First-principles data

We ran r2SCAN+rVV10 on the reaction [C2H3O2]* + Hf(MeCp)2Me2 → Me* + [C2H3O2]Hf(MeCp)2Me (Hf(MeCp)2Me2 = dimethylbis(methylcyclopentadienyl)hafnium) at a full inhibitor layer of acetic acid (bound by AcOH + NH2* → C2H3O2* + NH3; 4.3 per nm²) on a-Si3N4 with 4.3 NH2/nm² and 4.3 NH/nm² (1.16 nm² cell) (remark: an unconfirmed saddle; one patch of a glass that a learned potential made; the slab has a lower form) and found that its reacting Hf···O separation at the transition state is 2.63 angstrom, its reacting C···Si separation at the transition state is 1.91 angstrom, its reacting Hf···C separation at the transition state is 2.64 angstrom and its reacting O···Si separation at the transition state is 1.90 angstrom.
When the reaction [C2F3O2]* + HfCl4 → Cl* + [C2F3O2]HfCl3 at a full inhibitor layer of CF3COOH (bound by CF3COOH + OH* → C2O2F3* + H2O; 3.4 per nm²) on OH-terminated amorphous SiO2 (4.1 OH nm⁻²) (1.45 nm² cell) is calculated with r2SCAN+rVV10 (remark: an unconfirmed saddle; one patch of a glass that a learned potential made; the slab has a lower form), the reacting Hf···O separation at the transition state is 2.35 angstrom, the reacting Cl···Si separation at the transition state is 2.18 angstrom, the reacting Hf···Cl separation at the transition state is 2.64 angstrom and the reacting O···Si separation at the transition state is 2.07 angstrom.
We ran r2SCAN+rVV10 on the reaction [C2H3O2]* + HfCp(NMe2)3 → NMe2* + [C2H3O2]Hf(C5H5)(NMe2)2* (HfCp(NMe2)3 = (cyclopentadienyl)tris(dimethylamido)hafnium) at a full inhibitor layer of acetic acid (bound by AcOH → C2H3O2* + ½ H2; 6.7 per nm²), less one molecule per cell, on bare Cu(111) (1.48 nm² cell) (remark: an unconfirmed saddle) and found that its reacting Hf···O separation at the transition state is 2.10 angstrom, its reacting Hf···N separation at the transition state is 2.89 angstrom and its reacting N···Cu separation at the transition state is 2.03 angstrom.
When the reaction [C6H15O3Si]* + Hf(OtBu)4 → OtBu* + [C6H15O3Si]Hf(OtBu)3* (Hf(OtBu)4 = tetrakis(tert-butoxo)hafnium) at a full inhibitor layer of trimethoxy(propyl)silane (bound by Si(nPr)(OMe)3 → SiC6H15O3* + ½ H2; 1.9 per nm²), less one molecule per cell, on bare Ru(0001) (1.57 nm² cell) is calculated with r2SCAN+rVV10 (remark: an unconfirmed saddle), the shorter reacting Hf-O distance at the transition state is 2.20 angstrom, the transition-state Hf-O distance of the reacting pairs, longer of the two is 3.38 angstrom and the reacting O···Ru separation at the transition state is 3.16 angstrom.